{"formula": "HfZr2Ni4As4", "sg": "Pm", "xc": "r²SCAN", "average first-shell bond length around the Ni site [Å]": 2.644}